Computed values

| Compound | Case | Method | Remark | ¹⁷O NMR quadrupolar coupling parameter C_Q [MHz] |
|---|---|---|---|---|
| amorphous InGaZnO₄ | O atom (bonded to 2 In and 2 Ga at 1.98 to 2.22 Å), defect-free quenched configuration #4 | HSE06 on r2SCAN geometries | such values missed their lab check; a learned potential made the glass; the sign means little, as η is near 1 | 1.25 |
| amorphous Ga2O3 | O atom (bonded to 3 Ga; 2.02 Å from the defect) at an O vacancy holding one H (charge +1; as H on metal; the missing O was bonded to 3 Ga; nearest metals Ga at 1.7 Å, Ga at 1.9 Å, Ga at 2.1 Å, Ga at 3.3 Å and Ga at 3.4 Å) | HSE06 on r2SCAN geometries | such values missed their lab check; a learned potential made the glass | 6.01 |
| amorphous indium gallium zinc oxide with an atomic ratio of In:Ga:Zn = 2:1:1 | O atom (bonded to 3 In and 1 Ga; 2.96 Å from the defect) at interstitial H (charge -1; as H on metal; nearest metals In at 1.7 Å, In at 2.1 Å, Zn at 2.5 Å, In at 3.2 Å and In at 3.4 Å) | LAK on r2SCAN geometries | such values missed their lab check; a learned potential made the glass; usually not the lowest form at this charge; includes a lasting rearrangement of the glass | 2.20 |
| amorphous In-Ga-Zn oxide (In:Ga:Zn = 5:1:3) | O atom (bonded to 2 In and 1 Zn; to 3 In and 1 Zn without the defect; 2.83 Å from the defect) at an O vacancy (charge 0; the missing O was bonded to 3 In and 1 Zn; nearest metals In at 1.7 Å, In at 1.9 Å, Zn at 2.2 Å, In at 2.7 Å and In at 3.5 Å) | HSE06 on r2SCAN geometries | such values missed their lab check; a learned potential made the glass | -2.85 |